{"formula": "ScVSi2", "sg": "Pmn21", "case": "+2% biaxial strain in the (001) plane", "xc": "PET-MAD-S 1.6 (machine-learned potential)", "total energy per atom referenced to zero strain [meV per atom]": 10.18, "avg. in-plane stress (+ = tension) [GPa]": 5.138}
{"formula": "Ni2Cu3Al2", "sg": "R3m", "case": "-3% biaxial strain in the (0001) plane", "xc": "EAM (force field)", "remark": "doubtful: it relaxed to a cell whose proportions differ from the given one's by over 8%", "total energy per atom referenced to zero strain [meV per atom]": 11.98, "avg. in-plane stress (+ = tension) [GPa]": -5.486}
{"formula": "xifengite (Fe5Si3)", "case": "-1% biaxial strain in the (0001) plane", "xc": "CHGNet 0.3.0 (machine-learned potential)", "total energy per atom referenced to zero strain [meV per atom]": 1.716, "avg. in-plane stress (+ = tension) [GPa]": -2.166}
{"formula": "Bi4S3Te3", "sg": "R3m", "case": "+0.5% biaxial strain in the (0001) plane", "xc": "PBE+D3(BJ)", "total energy per atom referenced to zero strain [meV per atom]": 0.354, "avg. in-plane stress (+ = tension) [GPa]": 0.393}
{"formula": "ScInGa2O6", "sg": "P-3m1", "case": "+3% shear strain between [0001] and [1-100]", "xc": "SevenNet-0 (machine-learned potential)", "total energy per atom referenced to zero strain [meV per atom]": 2.849, "σ_shear [GPa]": 2.612}
{"formula": "HfSe2", "case": "2D form, +1% biaxial strain in its plane", "xc": "PET-OMAD-S (machine-learned potential)", "total energy per atom referenced to zero strain [meV per atom]": 2.275, "average in-plane stress σ_2D (+ tensile, − compressive) [N/m]": 0.958}
{"formula": "LaY3O6", "sg": "Cm", "case": "+0.8% uniaxial strain along [001]", "xc": "DFT-PBEsol", "total energy per atom referenced to zero strain [meV per atom]": 0.160, "uniaxial stress σ (positive in tension) [GPa]": 0.463}
{"formula": "Sn3ZnO4", "case": "2D form, +3% biaxial strain in its plane", "xc": "PET-MAD-S 1.6 (machine-learned potential)", "total energy per atom referenced to zero strain [meV per atom]": 18.50, "average in-plane stress σ_2D (+ tensile, − compressive) [N/m]": 2.542}
{"formula": "Pb6Sn2Se3Te5", "sg": "Amm2", "case": "+1% biaxial strain in the (001) plane, other dimensions held", "xc": "GFN1-xTB (tight binding)", "total energy per atom referenced to zero strain [meV per atom]": 5.019, "avg. in-plane stress (+ = tension) [GPa]": 2.872}
{"formula": "MoFe2Al", "sg": "I4/mmm", "case": "-1.5% biaxial strain in the (001) plane", "xc": "EAM (force field)", "remark": "doubtful", "total energy per atom referenced to zero strain [meV per atom]": 3.190, "avg. in-plane stress (+ = tension) [GPa]": -2.483}
{"formula": "cubic WO3", "case": "+1.5% biaxial strain in the (110) plane", "xc": "DFT-PBE", "total energy per atom referenced to zero strain [meV per atom]": 8.233, "avg. in-plane stress (+ = tension) [GPa]": 6.077}
{"formula": "CoPt2NiAl4", "sg": "Amm2", "case": "+4.5% biaxial strain in the (001) plane", "xc": "PET-OMat-S (machine-learned potential)", "total energy per atom referenced to zero strain [meV per atom]": 37.78, "avg. in-plane stress (+ = tension) [GPa]": 9.696}
{"formula": "SiSn", "sg": "P6_3mc", "case": "+2% uniaxial strain along [1-100], other dimensions held", "xc": "GFN1-xTB (tight binding)", "total energy per atom referenced to zero strain [meV per atom]": 3.107, "uniaxial stress σ (positive in tension) [GPa]": 1.819}
{"formula": "CoNi3Ge2Si2", "sg": "Pm", "case": "+2.4% biaxial strain in the (001) plane", "xc": "SevenNet-0 (machine-learned potential)", "total energy per atom referenced to zero strain [meV per atom]": 6.176, "avg. in-plane stress (+ = tension) [GPa]": 3.128}
{"formula": "Ge3SiO8", "sg": "P2/m", "case": "+0.8% uniaxial strain along [001]", "xc": "rigid-ion Morse (force field)", "total energy per atom referenced to zero strain [meV per atom]": 0.646, "uniaxial stress σ (positive in tension) [GPa]": 2.780}
{"formula": "Ge5SSe2Te2", "sg": "Cm", "case": "-4.5% biaxial strain in the (001) plane", "xc": "DFT-PBEsol", "total energy per atom referenced to zero strain [meV per atom]": 21.00, "avg. in-plane stress (+ = tension) [GPa]": -3.445}
{"formula": "Cs5ClBr4", "sg": "I4/m", "case": "+1.5% shear strain between [100] and [001]", "xc": "DFT-PBEsol", "total energy per atom referenced to zero strain [meV per atom]": 0.101, "σ_shear [GPa]": 0.047}
{"formula": "InGa3AlP5", "sg": "R3m", "case": "+1.5% biaxial strain in the (0001) plane", "xc": "GFN1-xTB (tight binding)", "total energy per atom referenced to zero strain [meV per atom]": 4.503, "avg. in-plane stress (+ = tension) [GPa]": 2.064}
{"formula": "ScAl3N4", "sg": "Pm-3m", "case": "+3% uniaxial strain along [110]", "xc": "DFT (LDA)", "total energy per atom referenced to zero strain [meV per atom]": 11.76, "uniaxial stress σ (positive in tension) [GPa]": 13.62}
{"formula": "trigonal Te", "sg": "P3121", "case": "+2% uniaxial strain along [1-100]", "xc": "r²SCAN+D4", "total energy per atom referenced to zero strain [meV per atom]": 0.648, "uniaxial stress σ (positive in tension) [GPa]": 0.293}
{"formula": "GeSi2N4", "sg": "P2_1/m", "case": "-3% biaxial strain in the (001) plane", "xc": "DFT-PBEsol", "remark": "doubtful", "total energy per atom referenced to zero strain [meV per atom]": 27.55, "directional harmonic mean hole mass ⟨1/m_h*⟩⁻¹ [m0]": 1.392}
{"formula": "Ta2NbN3", "sg": "Cm", "case": "-1.6% biaxial strain in the (001) plane", "xc": "MACE-MPA-0 (machine-learned potential)", "total energy per atom referenced to zero strain [meV per atom]": 10.79, "avg. in-plane stress (+ = tension) [GPa]": -10.16}
{"formula": "CdSnHg2Se4", "sg": "Pmmm", "case": "-4.5% biaxial strain in the (001) plane, other dimensions held", "xc": "DFT-PBEsol", "total energy per atom referenced to zero strain [meV per atom]": 52.34, "avg. in-plane stress (+ = tension) [GPa]": -8.775}
{"formula": "BaSr2Sn3O9", "sg": "P4/mmm", "case": "+0.8% uniaxial strain along [110]", "xc": "DFT-PBEsol", "total energy per atom referenced to zero strain [meV per atom]": 0.556, "uniaxial stress σ (positive in tension) [GPa]": 1.820}